Calculated properties

Formula  Space group  Case  Functional  Remark  Result
In2Ga2GeO8  C2/m  under biaxial strain of -1% in the (001) plane  r²SCAN  -  ΔE vs. the undeformed cell 2.382 meV/atom; mean in-plane normal stress in the tension-positive convention -2.763 GPa
Cd4Zn4Se7Te  P3m1  -  MACE-MPA-0+D3(BJ) (machine-learned potential)  -  stiffness matrix element C44 10.98 GPa; ν (Hill average) 0.367; longitudinal wave speed c_L in a polycrystal 3.614 km/s; shear sound speed (polycrystalline) 1.658 km/s; Debye temperature (elastic) 186.8 K
Eu2H3Br  P-3m1  -  r²SCAN  -  E_form -1.17 eV/atom
NbW3S4Se4  P-6m2  -1% biaxial strain in the (0001) plane  rev-vdW-DF2  -  calculated energy gap 0.00 eV
WAlO4  Cm  -  vdW-DF2  doubtful: it includes the strain energy of another functional's geometry  energy relative to the C2/m ordering 132.6 meV/atom
Hf2Pt2Se5Te3  Pm  -  rev-vdW-DF2  -  D(E) averaged from about 0.4 eV below to about 0.4 eV above E_F 0.272 states/eV per atom
NiRuCu3  Imm2  -  r²SCAN  -  D(E) averaged from about 0.2 eV below to about 0.2 eV above E_F 0.878 states/eV per atom
Pb2FeTaO6  P4/mmm  -  MACE-MPA-0 (machine-learned potential)  not the ground state  atomic volume 13.3 Å^3/atom